Simulation summary

tetragonal Mn₃AuN (manganese gold nitride) (P4̄m2, No. 115) / PBEsol+DMFT / highest long-lived on-site d-electron moment in the paramagnetic (PM) phase: 3.172 Bohr magnetons / max. d-shell μ_inst: 3.420 Bohr magnetons
tetragonal Ti₃MnPd₄ intermetallic (P4/mmm, No. 123) / PBEsol+DMFT / highest long-lived on-site d-electron moment in the paramagnetic (PM) phase: 0.306 Bohr magnetons / max. d-shell μ_inst: 1.907 Bohr magnetons / quasiparticle mass enhancement: 1.195
cubic TiMn₂Ga intermetallic (Fm3̄m, No. 225) / PBEsol+DMFT / highest long-lived on-site d-electron moment in the paramagnetic (PM) phase: 2.061 Bohr magnetons / max. d-shell μ_inst: 2.758 Bohr magnetons
Nb2TaSiGe5 (C2), -2.4% biaxial strain in the (001) plane / PBEsol+DMFT / highest long-lived on-site d-electron moment in the paramagnetic (PM) phase: 0.103 Bohr magnetons / max. d-shell μ_inst: 1.720 Bohr magnetons / quasiparticle mass enhancement: 1.048
cubic LuNi₇O₁₂ (lutetium nickel oxide) (Im3̄, No. 204) / PBEsol+DMFT / highest long-lived on-site d-electron moment in the paramagnetic (PM) phase: 1.120 Bohr magnetons / max. d-shell μ_inst: 1.436 Bohr magnetons
RhFe3 (Pmmn) / PBEsol+DMFT / highest long-lived on-site d-electron moment in the paramagnetic (PM) phase: 0.724 Bohr magnetons / max. d-shell μ_inst: 2.021 Bohr magnetons / quasiparticle mass enhancement: 1.864
LuRh2Ni (P4/mmm), on the lattice of LuPt2Ni / PBEsol+DMFT / highest long-lived on-site d-electron moment in the paramagnetic (PM) phase: 0.250 Bohr magnetons / max. d-shell μ_inst: 1.216 Bohr magnetons / quasiparticle mass enhancement: 1.458
orthorhombic FeCuSi (iron copper silicide) (Cmcm, No. 63) / PBEsol+DMFT / highest long-lived on-site d-electron moment in the paramagnetic (PM) phase: 0.827 Bohr magnetons / max. d-shell μ_inst: 1.874 Bohr magnetons / quasiparticle mass enhancement: 2.140
tetragonal ZrCrIr₆ intermetallic (P4/mmm, No. 123), in the VCrIr₆ lattice / PBEsol+DMFT / highest long-lived on-site d-electron moment in the paramagnetic (PM) phase: 0.555 Bohr magnetons / max. d-shell μ_inst: 2.087 Bohr magnetons / quasiparticle mass enhancement: 1.206
Sc3Ti3FeBiSb (P-62c) / PBEsol+DMFT / highest long-lived on-site d-electron moment in the paramagnetic (PM) phase: 0.654 Bohr magnetons / max. d-shell μ_inst: 1.915 Bohr magnetons / quasiparticle mass enhancement: 1.269
tetragonal RuNi₂Pt₂Pd intermetallic (P4/mmm, No. 123), (001) in-plane biaxial strain of -1% / PBEsol+DMFT / highest long-lived on-site d-electron moment in the paramagnetic (PM) phase: 0.352 Bohr magnetons / max. d-shell μ_inst: 1.608 Bohr magnetons / quasiparticle mass enhancement: 1.787
orthorhombic VAsSiO (Pmma, No. 51), in the CrAsSiO lattice / PBEsol+DMFT / highest long-lived on-site d-electron moment in the paramagnetic (PM) phase: 1.773 Bohr magnetons / max. d-shell μ_inst: 2.387 Bohr magnetons
cubic Mn₆FeAlO₂ (manganese iron aluminum oxide) (Fm3̄m, No. 225) / PBEsol+DMFT / highest long-lived on-site d-electron moment in the paramagnetic (PM) phase: 3.223 Bohr magnetons / max. d-shell μ_inst: 3.466 Bohr magnetons
trigonal NiSb₄Te₇ (P3̄m1, No. 164), pressurized to 4 GPa / PBEsol+DMFT / highest long-lived on-site d-electron moment in the paramagnetic (PM) phase: 0.455 Bohr magnetons / max. d-shell μ_inst: 1.008 Bohr magnetons / quasiparticle mass enhancement: 1.550
MAX-phase Ti₂GaN / PBEsol+DMFT / highest long-lived on-site d-electron moment in the paramagnetic (PM) phase: 0.100 Bohr magnetons / max. d-shell μ_inst: 1.548 Bohr magnetons / quasiparticle mass enhancement: 1.174
cubic ZrRuOsAl intermetallic (F4̄3m, No. 216) / PBEsol+DMFT / highest long-lived on-site d-electron moment in the paramagnetic (PM) phase: 0.104 Bohr magnetons / max. d-shell μ_inst: 1.452 Bohr magnetons / quasiparticle mass enhancement: 1.064
orthorhombic CaCuO₂ (calcium copper oxide) (Cmmm, No. 65), ε_[001] = +0.5%, uniaxial / PBEsol+DMFT / highest long-lived on-site d-electron moment in the paramagnetic (PM) phase: 0.780 Bohr magnetons / max. d-shell μ_inst: 0.915 Bohr magnetons
monoclinic IrNi₅ intermetallic (C2/m, No. 12), ε_[001] = -1.6%, uniaxial / PBEsol+DMFT / highest long-lived on-site d-electron moment in the paramagnetic (PM) phase: 0.251 Bohr magnetons / max. d-shell μ_inst: 1.056 Bohr magnetons / quasiparticle mass enhancement: 1.663
monoclinic NiCl₂ (nickel chloride) (P2₁/c, No. 14) / PBEsol+DMFT / highest long-lived on-site d-electron moment in the paramagnetic (PM) phase: 1.832 Bohr magnetons / max. d-shell μ_inst: 1.876 Bohr magnetons
CrFe5Al4 (P4/mmm) / PBEsol+DMFT / highest long-lived on-site d-electron moment in the paramagnetic (PM) phase: 0.573 Bohr magnetons / max. d-shell μ_inst: 2.006 Bohr magnetons / quasiparticle mass enhancement: 1.631
orthorhombic CaMg₂Co intermetallic (Cmcm, No. 63), in the CaMg₂Ir lattice / PBEsol+DMFT / highest long-lived on-site d-electron moment in the paramagnetic (PM) phase: 0.436 Bohr magnetons / max. d-shell μ_inst: 1.298 Bohr magnetons / quasiparticle mass enhancement: 1.605
cubic RuAuP (ruthenium gold phosphide) (F4̄3m, No. 216) / PBEsol+DMFT / highest long-lived on-site d-electron moment in the paramagnetic (PM) phase: 0.105 Bohr magnetons / max. d-shell μ_inst: 1.490 Bohr magnetons / quasiparticle mass enhancement: 1.125
La2Ni2SnSiAs2 (P4mm), +1% biaxial strain in the (001) plane / PBEsol+DMFT / highest long-lived on-site d-electron moment in the paramagnetic (PM) phase: 0.070 Bohr magnetons / max. d-shell μ_inst: 0.976 Bohr magnetons / quasiparticle mass enhancement: 1.144
Cr2S3Se (P3m1), +1% biaxial strain in the (0001) plane / PBEsol+DMFT / highest long-lived on-site d-electron moment in the paramagnetic (PM) phase: 0.136 Bohr magnetons / max. d-shell μ_inst: 1.965 Bohr magnetons